First-principles data

| crystal | symmetry | system | functional | remark | result |
|---|---|---|---|---|---|
| amorphous indium gallium zinc oxide with an atomic ratio of In:Ga:Zn = 3:2:1 | - | O atom (neighbours Ga at 1.88 Å (which has 4 O), Ga at 2.02 Å (5 O), In at 2.28 Å (6 O), In at 2.49 Å (6 O)), quenched sample no. 3, free of defects, convolved with a 1 eV broadening function, energies calibrated on the observed peak of ZnO | r2SCAN with a full core hole | such values missed their lab check; a learned potential made the glass | oxygen K-edge XAS onset (0.25 Mb cross-section threshold) 532.05 eV; O K-edge XAS centroid (528–548 eV) 538.10 eV; E_peak (O K-edge XAS, peak 1 of 3) 534.1 eV; O K-edge XAS peak position (peak 2 of 3) 536.0 eV; oxygen K-edge NEXAFS peak position (3rd peak out of 3) 539.9 eV |
| an O vacancy near the interface of orthorhombic Hf0.5Zr0.5O2(100) on amorphous SiO2 | - | 1.8 Å into the amorphous SiO2 from interface 1, total charge 0, reaction: Si-Si + HF → Si-F + H-Si | HISS | one path at one site in one model; an end point may not be fully relaxed; may include a change elsewhere in the stack; not checked against measurements | forward energy barrier 1.81 eV |
| O vacancy with one H inside, in amorphous InHfO (cation ratio In:Hf = 5:1) | - | - | r2SCAN | a learned potential made the glass; not checked against measurements | standard deviation of the per-H reaction energy for H uptake by the vacancy from H2 gas across sites, charge state 0 when empty, +1 when filled, EF at the conduction band minimum 0.40 eV; standard deviation of the per-H reaction energy for H uptake by the vacancy from H2 gas across sites, charge state +2 when empty, +1 when filled, EF at the conduction band minimum 0.59 eV |
| amorphous In-Ga oxide (In:Ga = 1:1) | - | O atom (bonded to 1 In and 2 Ga; 1.96 Å from the defect) at interstitial H (charge +1; as a hydroxyl; nearest metals In at 2.5 Å, In at 2.6 Å, In at 2.7 Å, Ga at 2.8 Å and Ga at 2.8 Å) | HSE06 on r2SCAN geometries | such values missed their lab check; a learned potential made the glass; includes a lasting rearrangement of the glass | ¹⁷O C_Q 4.54 MHz |
| amorphous HfO2 with 6.7 F/nm² | - | ligand transfer F* + BBr3 → Br* + BFBr2, which hands Br to a top Hf atom (originally bonded to 5 F and 1 O), A = 1.19 nm² per surface cell | HSE06-D3(BJ)//r2SCAN+rVV10 | not checked against measurements; one patch of a glass that a learned potential made; the surface is metastable, as it has a lower form | lowest bound-state energy found, referenced to the separated reactants -2.05 eV; ΔE_reaction, most strongly bound state found to noninteracting products 1.55 eV |
| gaseous AlMeF2 | - | name: difluoro(methyl)aluminium | binary-encounter-Bethe (BEB) theory on Hartree-Fock orbitals with an ωB97M-V threshold | this method missed its lab check | maximum total electron-impact ionization cross section 6.87 Å² |
| dissociation of adsorbed Ti(CH3)Cl3 into adsorbed Ti(CH3)Cl2 and Cl on the Si-terminated C54-TiSi2(111) surface precovered with 8.8 CH3/nm² | - | lateral cell area: 1.36 nm² | optB88-vdW//rev-vdW-DF2 | the same calculation in rev-vdW-DF2 missed its lab check on clean surfaces' barriers; the barrier may be too high, as the path starts above the reactants' lowest state; the surface itself rearranges; the layer rearranges into a higher form than its reference, and a lower one may exist; may include a further rebuilding of the surface; it binds differently on the clean surface | transition-state energy relative to that on the clean surface, both referenced to the gas phase 1.92 eV |
| tetragonal germanium dioxide | - | point defect Be_Ge, Δμi = 0 for all elements, relative to the elemental phases | r2SCAN with HSE06 band edges | not checked against measurements | defect formation energy with EF halfway between the VBM and CBM 1.56 eV; stable charge state q at midgap EF -2 e |
| Q³ α-cristobalite SiO2(101) surface (4.9 SiOH nm⁻²) | - | band of the Si-O stretch of O bonded to Hf and Si (one mode per cell) at the reacting site after the step O-H* + HfCp(NMe2)3 → O-Hf(NMe2)3* + CpH, A_cell = 1.6 nm² | PBEsol | such values missed their lab check in r2SCAN+rVV10; the product may have lower forms | harmonic frequency 1044 cm^-1 |
| scandium trialuminide | Pm-3m, #221 | beryllium diffusion via vacancies, substitutional on the Al site, paired with an Al vacancy, chemical potentials limited by the elemental phases or spontaneous vacancy formation, competing compounds neglected | PBEsol on r2SCAN geometries | the same calculation in r2SCAN missed its lab check; diffusion in real samples may be far faster | activation energy of diffusion with equilibrium vacancies, Al-rich 2.68 eV; activation energy of diffusion with equilibrium vacancies, Sc-rich 2.04 eV |
| c-silicon | - | Sn_Si–N_i center, total spin moment of 0 μB in the +1 charge state and 1 μB in the 0 charge state | DD-r2SCAN | such values missed their lab check | PL band width W(0 K) for electron capture by the +1 state 0.11 eV; PL FWHM (0 K, hole capture, initial charge 0) 0.11 eV |
| Ga2O3 in the amorphous phase | - | 16 non-hydroxyl O atoms (those within 4 Å of the defect) at interstitial H (charge +1; as a hydroxyl; nearest metals Ga at 2.4 Å, Ga at 2.4 Å, Ga at 2.6 Å, Ga at 2.7 Å and Ga at 3.4 Å) | r2SCAN | not checked against measurements; a learned potential made the glass; without the cell's charged background, about 0.2 eV higher per unit of positive charge | mean initial-state ΔEB(O 1s) relative to the same atoms with no defect 0.17 eV |
| orthorhombic antimony selenide | Pnma, #62 | point defect Na_i | DD-RSH-CAM | this charge state isn't settled | nearest-neighbour distance dNN of Na (neighbour: Se), charge -1 2.73 Å |
| monolayer GaInSe2Te in the α-In2Se3 structure (bottom to top: Se-Ga-Te-In-Se) | - | ref. polar phase with the 4-coordinated metal on the bottom, AbCaB stacking with both metals 6-coordinated and the central anion centred, fully relaxed lattice | r2SCAN | not checked against measurements; rough, as the gap is nearly or fully closed; the gap closes away from the polar form, so it's sensitive to the k-mesh | energy relative to the polar phase 273.24 meV per 5-atom cell |
| HF-mediated Si–O bond cleavage of SiH3-OH in water | - | 3 additional explicit water molecules, 1 M etchant, associative mechanism | PBE0-D3(BJ)/SMD//B3LYP-D4 | this method missed its lab check | free energy of intermediate 2 (an adduct) with respect to the isolated reactants at 25 °C 9.2 kJ/mol; free energy of the product complex with respect to the isolated reactants at 25 °C 13.6 kJ/mol |
| IrCl(CO)3* → Ir(CO)3* + Cl* on Ir(111) precovered with 6.8 Cl/nm² | - | lateral cell area: 1.03 nm² | harmonic transition-state theory on RPBE//rev-vdW-DF2 | the barrier may be too high, as the path starts above the reactants' lowest state; the saddle has no imaginary mode on a rigid slab; may be too fast, as any rise to the separated fragments isn't counted | log10 of the reactive uptake coefficient at 300 °C, excluding site blocking by the layer -18.9 |